compound	space group	theory	remark	formation energy [eV/atom]
Sc2RuNi	P4/mmm, No. 123	AM05	-	-0.52
IrPtAl2	Cmme	HSE	doubtful: it includes the strain energy of another functional's geometry	-1.02
Cs2Rb2TlBr5	C2, No. 5	GGA-PBEsol	-	-1.68
AgLa2	P4/mmm, No. 123	r²SCAN+D3(BJ)	-	-0.15
SrCaS2	R-3m, No. 166	PET-MAD-S 1.6 (machine-learned potential)	-	-2.49
Mg2HfS3O	Cm, No. 8	r²SCAN	-	-1.98
Cs3NaAu2AsP	Pm, No. 6	r²SCAN+D3(BJ)	doubtful: it includes the strain energy of another functional's geometry	-0.52
SrGaP	P3m1, No. 156	r²SCAN	-	-0.81
Pb3Sn2S5	Immm	r²SCAN	-	-0.57
AlGa2P2Sb	Cm, No. 8	PET-OMAD-S (machine-learned potential)	-	-0.32
W2SeSO8	Cm	HSE	-	-1.30
Ta2ZrSi2C5	P3m1, No. 156	r²SCAN+SOC	-	-0.11
Cs2SiCl5I	I4mm, No. 107	N12	-	-1.41
Ta2Mo5	I4/mmm, No. 139	rev-vdW-DF2	doubtful: it includes the strain energy of another functional's geometry	-0.09
PbZn3S3Te	P3m1, No. 156	r²SCAN	-	-0.67
Ti3WC2As2	P3m1, No. 156	HSE	doubtful: it includes the strain energy of another functional's geometry	-0.84
Sc2Pb	P63/mmc	HSE	-	-0.41
Zr2N	Pnnm	PET-MAD-S 1.6 (machine-learned potential)	-	-1.42
Tl2AgIrCl6	P-3m1	r²SCAN	-	-0.91
CrCu3Te4	P-43m, No. 215	r²SCAN	-	-0.15
TiSnS4	P222_1, No. 17	r²SCAN	-	-0.85
ZrGaGe2	I4/mmm, No. 139	PET-OMAD-S (machine-learned potential)	-	-0.42
Co2SnPb3	Fmm2	GGA-PBEsol	-	0.18
Mg3SSe2	Immm, No. 71	GGA-PBEsol	-	-1.33